compound & symmetry & system & method & remark & result \\
\hline
amorphous indium zinc oxide with an atomic In:Zn ratio of 5:1 & - & In atom (bonded to 5 O at 2.08 to 2.28 Å) (the higher in coupling of 2 such), pristine structure from quench run 1 & LAK on r2SCAN geometries & such values missed their lab check, which had only other elements; a learned potential made the glass & quadrupole coupling C_Q of ¹¹⁵In 220 MHz \\
loss of H⁺ from the neutral complex [Sc(OH)3(H2O)3] to give [Sc(OH)4(H2O)2]⁻ in water & - & - & PBE0-D3(BJ)/SMD//B3LYP-D4 with 12 explicit outer waters & the same calculation in ωB97M-V/SMD missed its lab check; the method's mean absolute error on like measurements is 2.2 log units & pKa at 25 °C 9.0 \\
alpha-Al2O3 & R-3c & Ge–H complex (Ge_Al–H_i), charge -2, atom: Ge with 1 H at 1.54 Å and 6 O at 2.04 to 2.56 Å, part of the defect & r2SCAN ΔSCF & such values missed their lab check & core-level Ge 2p binding-energy shift (relative to Ge on Al's site at charge +1) -4.74 eV; initial-state part of the Ge 2p shift (relative to Ge on Al's site at charge +1) -4.41 eV; final-state (screening) part of the Ge 2p shift (relative to Ge on Al's site at charge +1) -0.33 eV \\
layered hexagonal (held flat) AlN with Ca on 4.17% of the cation sites and V on 2.08% of the cation sites & - & stress-free, one quasi-random Al45Ca2VN48 cell & r2SCAN+rVV10 & - & effective coordination number of N 4.6; mean bond length of N 1.953 Å \\
fcc Cu(111) / ~15 Å melt-quenched TiN / fcc Cu(111) junction & - & lowest-energy of 3 small cells, bottom to top, close-packed rows parallel, twin-related leads & PBEsol + Landauer transport & the same calculation in r2SCAN missed its lab check on sharp joins of pure metals; a learned potential made the glass; the film is partly ordered & specific resistance 4.56 fΩ m²; mean electron reflection probability 83.6 %; Landauer conductance per area 0.1831 ×10¹⁵ S/m² \\
amorphous InGaZnO4 of low density (4.75 g/cm³) & - & O atom (neighbours Ga at 1.94 Å (which has 4 O), Zn at 2.00 Å (4 O), In at 2.17 Å (5 O), In at 2.25 Å (5 O); 1.8 Å from the defect) at an O vacancy (charge +2; the missing O was bonded to 2 In and 1 Ga; nearest metals Ga at 1.7 Å, In at 2.5 Å, In at 2.7 Å, Zn at 3.1 Å and In at 3.4 Å) & HSE06 on r2SCAN geometries & such values missed their lab check; a learned potential made the glass & quadrupole coupling C_Q of ¹⁷O -2.41 MHz; field-gradient asymmetry η 0.29 \\
(10-10)-oriented AlN functionalized with a single NH2 at every surface Al site and a single H at every surface N site & - & reaction N-AlMe2* + H → N-AlMe(CH2)* + H2 (hydrogen abstraction by a radical; following N-H* + AlMe3 → N-AlMe2* + CH4; the grafted Al is bonded to one N and one NH2 of the surface), calculated in a cell of 0.93 square nanometers & rev-vdW-DF2//r2SCAN+rVV10 & not checked against measurements & activation barrier (from the adsorbed state) 0.04 eV; transition-state energy (relative to the separated reactants) -0.03 eV; reverse barrier (from the adsorbed products) 0.40 eV; overall barrier (largest rise from any state to a later one, desorption included) 0.04 eV \\
amorphous indium gallium oxide with an atomic In:Ga ratio of 3:1 & - & O atom (bonded to 4 In at 2.16 to 2.28 Å), pristine structure from quench run 2 & DFT-r2SCAN & such values missed their lab check; a learned potential made the glass & quadrupole coupling C_Q of ¹⁷O 1.51 MHz; field-gradient asymmetry η 0.89 \\
wz-CoO(0001) with 5.7 bridging OH nm⁻², as a model of the native oxide on cobalt & - & reaction O-H* + Mo(NMe2)4 → O-Mo(NMe2)3* + HNMe2 (Mo(NMe2)4 = tetrakis(dimethylamido)molybdenum), cell footprint 1.40 nm² & r2SCAN+rVV10 & this method missed its lab check on barriers; a spin crossing wasn't calculated; an electron probably moves on adsorption; includes a rearrangement of the surface & activation barrier (from the adsorbed state) 0.33 eV \\
near-interfacial V_O in an amorphous Al2O3/InGa3Zn2O8 bilayer, both layers amorphous & - & 0.4 Å into the amorphous Al2O3 from interface 2, total charge +2, reaction: H in the O vacancy + H on a nearby anion → the vacancy + H2 & DFT-r2SCAN & one path at one site in one model; the H2 is bound to the site; an end point may not be fully relaxed; a doubtful saddle; no saddle lies above both ends; more than one step, with one saddle converged; the path dips below its start; the reactants have a lower arrangement; only H's modes are counted; not checked against measurements & zero-point correction to the forward barrier (with hydrogen) -0.058 eV; zero-point correction to the forward barrier (with deuterium) -0.041 eV; zero-point correction to the reverse barrier (with hydrogen) 0.000 eV; zero-point correction to the reverse barrier (with deuterium) 0.000 eV; zero-point correction to the reaction energy (with hydrogen) -0.058 eV; zero-point correction to the reaction energy (with deuterium) -0.041 eV \\
CH3C_ad → CH2C_ad + H_ad on the (010) facet of ScSi terminated by both Sc and Si (axis lengths c < a < b) & - & - & harmonic transition-state theory on r2SCAN+rVV10//rev-vdW-DF2 & the same calculation in rev-vdW-DF2 missed its lab check on barriers & log10 of the forward rate constant in s⁻¹ (200 °C) 5.2; log10 of the forward rate constant in s⁻¹ (300 °C) 6.6; log10 of the forward rate constant in s⁻¹ (400 °C) 7.7; log10 of the backward rate constant in s⁻¹ (300 °C, per site at unit coverages) 5.1 \\
c-Si & - & As–C complex (As_Si–C_i), charge +1, C1 symmetry, local vibrational mode: the highest of 2 & DFT-r2SCAN & - & share of the mode's kinetic energy (on the defect's C) 0.81; share of the mode's kinetic energy (on a Si 1.78 Å from the defect's C) 0.10; share of the mode's kinetic energy (on a Si 1.82 Å from the defect's C) 0.04; share of the mode's kinetic energy (on a Si 1.74 Å from the defect's C) 0.04; angle of the motion from a ⟨111⟩ direction (for the defect's C) 13 degrees \\
the bcc Mo(110) / L12 Al3Li(111) junction & - & listed from the bottom up, matched at 12:3 surface cells, strained by up to 2.5%, close-packed rows parallel & PBEsol + Landauer transport & the same calculation in r2SCAN missed its lab check on sharp joins of pure metals; an idealized interface & specific resistance 1.32 fΩ m²; mean electron reflection probability (incident from the lower Mo) 63.4 %; mean electron reflection probability (incident from the upper Al3Li) 52.5 %; Landauer conductance per area 0.4405 ×10¹⁵ S/m² \\
MoO(HCl)NCl* dissociation to MoONCl* + HCl* on β-Mo2N(001) (Mo/N termination) & - & - & harmonic transition-state theory on RPBE//rev-vdW-DF2 & - & log10 of the backward rate constant in s⁻¹ (300 °C, per site at unit coverages) 7.3 \\
Pb2ZrTiO6 & R3m & interstitial Ta & DFT-r2SCAN & this charge state isn't settled & distance from the Ta atom to its nearest neighbour, O (charge -1) 2.12 Å \\
aqueous-phase reaction of OH⁻ and N(CH3)4⁺ with the silicon cluster model Si(OH)3-SiH3 that breaks the Si–Si bond & - & 3 extra explicit H2O, [preassociated etchant] = 1 M, associative mechanism & r2SCAN-D4/SMD//B3LYP-D4 & this method missed its lab check & Gibbs energy barrier at 25 °C (largest rise from the reactants or any minimum reached first) 54.1 kJ/mol; log10 of the Eyring rate per bond in s⁻¹ (25 °C, 1 mol/L of preassociated etchant) 3.3 \\